DFT results

Mg2PbSnSe4 (P2/m) by PET-OMat-S (machine-learned potential) → shear modulus (Hill average) 27.55 GPa, Young's modulus (Hill average) 70.68 GPa, Poisson's ratio (Hill average) 0.283, longitudinal speed of sound in a polycrystal 3.980 km/s, transverse speed of sound in a polycrystal 2.191 km/s, elastic Debye temperature 248.8 K
orthorhombic LaPd4Ga (Cmmm, No. 65) by PET-OMat-S (machine-learned potential) → shear modulus (Hill average) 41.22 GPa, Young's modulus (Hill average) 110.9 GPa, Poisson's ratio (Hill average) 0.345, longitudinal speed of sound in a polycrystal 4.298 km/s, transverse speed of sound in a polycrystal 2.089 km/s, elastic Debye temperature 263.8 K
rhombohedral Li2SiSO6 (R3, No. 146) by PET-OMat-S (machine-learned potential) → shear modulus (Hill average) 62.96 GPa, Young's modulus (Hill average) 158.3 GPa, elastic constant C11 379.1 GPa, elastic constant C12 108.3 GPa, elastic constant C13 7.01 GPa, elastic constant C33 136.5 GPa
monoclinic Tl2Cu2ZrSe4 (C2/m, No. 12) by SevenNet-0 (machine-learned potential) → shear modulus (Hill average) 7.52 GPa, Young's modulus (Hill average) 20.09 GPa, Poisson's ratio (Hill average) 0.335, longitudinal speed of sound in a polycrystal 2.053 km/s, transverse speed of sound in a polycrystal 1.022 km/s, elastic Debye temperature 118.1 K
rhombohedral Pb7S5Se2 (R-3m, No. 166) by SevenNet-l3i5 (machine-learned potential) → shear modulus (Hill average) 23.82 GPa, Young's modulus (Hill average) 61.77 GPa, elastic constant C11 80.43 GPa, elastic constant C12 30.62 GPa, elastic constant C13 40.52 GPa, elastic constant C33 70.94 GPa
tetragonal LaFeIrSi2 (I-4m2, No. 119) by MACE-MPA-0 (machine-learned potential) → shear modulus (Hill average) 80.14 GPa, Young's modulus (Hill average) 200.1 GPa, elastic constant C11 246.6 GPa, elastic constant C12 80.17 GPa, elastic constant C13 86.69 GPa, elastic constant C33 198.6 GPa
monoclinic Ti3Si5Ge (C2, No. 5) by PET-MAD-S 1.6 (machine-learned potential) → shear modulus (Hill average) 105.2 GPa, Young's modulus (Hill average) 248.3 GPa, Poisson's ratio (Hill average) 0.180, longitudinal speed of sound in a polycrystal 7.619 km/s, transverse speed of sound in a polycrystal 4.759 km/s, elastic Debye temperature 645.1 K
cubic UPt4Au (F-43m, No. 216) by PET-OMat-S (machine-learned potential) → shear modulus (Hill average) 89.36 GPa, Young's modulus (Hill average) 232.4 GPa, elastic constant C11 280.6 GPa, elastic constant C12 151.1 GPa, elastic constant C44 110.8 GPa, Poisson's ratio (Hill average) 0.301